Computed values

HSE run on O-substituted N dangling bond with two Si back-bonds near the Si3N4/polar GaN interfaces, Si3N4/GaN interface #1 (Ga-polar, (0001)), 2.7 Å on the amorphous Si3N4 side (remark: one site in one model; not checked against measurements) finished: ΔE_pass vs. O2 and N2 molecules, Fermi level at the GaN midgap (exothermic < 0) = -4.65 eV